Compound, Space group, Theory, Remark, Result, observed
delafossite LaCuO2, R-3m, r2SCAN+D3, -, highest phonon frequency as q → 0 including the nonanalytic term 708 cm-1, -
rock-salt EuTe, Fm-3m, PBE+D3, "the same as without the splitting, since it is a metal in PBE+D3", highest phonon frequency as q → 0 including the nonanalytic term 122 cm-1, "EuTe (phase not stated): zone-centre LO phonon = 145 cm⁻¹ (1.8 K, resonant Raman scattering)"
frankdicksonite (BaF₂), -, PBE+D3, -, highest phonon frequency as q → 0 including the nonanalytic term 330 cm-1; longitudinal-optical (LO) phonon frequency at the Brillouin zone center 330 cm-1, zone-centre LO phonon = 319 cm⁻¹ (fluorite)
rutile MnF₂, "P4₂/mnm, tetragonal", r2SCAN meta-GGA, with HSE06's ε∞, highest phonon frequency as q → 0 including the nonanalytic term 506 cm-1, -
sphalerite (ZnS), -, r2SCAN meta-GGA, -, highest phonon frequency as q → 0 including the nonanalytic term 342 cm-1; longitudinal-optical (LO) phonon frequency at the Brillouin zone center 342 cm-1, zone-centre LO phonon = 350 cm⁻¹ (zincblende)
perovskite CuKF₃, "I4/mcm, tetragonal", DFT-LDA, "the same as without the splitting, since it is a metal in LDA", highest phonon frequency as q → 0 including the nonanalytic term 483 cm-1, -
rhombohedral CrCuO₂, "R-3m, rhombohedral", RPBE, -, highest phonon frequency as q → 0 including the nonanalytic term 672 cm-1, -
Al₂Mg₃Si₃O₁₂ garnet, -, B3LYP, -, highest phonon frequency as q → 0 including the nonanalytic term 1058 cm-1, -
monoclinic Ga2S3, Cc, HSE06+D3, -, highest phonon frequency as q → 0 including the nonanalytic term 446 cm-1, "Ga2S3 (γ, F-43m): zone-centre LO phonon = 10.8 THz (298 K, infrared reflectivity)"
wurtzite AlN, "P6₃mc, hexagonal", r2SCAN+D4, -, highest phonon frequency as q → 0 including the nonanalytic term 932 cm-1, zone-centre LO phonon = 27.5 THz
brucite MgO₂H₂, "P-3m1, trigonal", PBE+D3, -, highest phonon frequency as q → 0 including the nonanalytic term 3744 cm-1, -
Cs2HfF6, P-3m1, revPBE+D3, -, highest phonon frequency as q → 0 including the nonanalytic term 552 cm-1, -
HoPO4, I41/amd, r2SCAN0, -, highest phonon frequency as q → 0 including the nonanalytic term 1233 cm-1, -
orthorhombic K₃SbS₄, "Cmc2₁, orthorhombic", HSE06+D3, -, highest phonon frequency as q → 0 including the nonanalytic term 405 cm-1, -
Ti2InC, P63/mmc, LAK, "the same as without the splitting, since it is a metal in LAK", highest phonon frequency as q → 0 including the nonanalytic term 632 cm-1, -
cubic TiSrO₃, "Pm-3m, cubic", RPBE, -, highest phonon frequency as q → 0 including the nonanalytic term 703 cm-1, -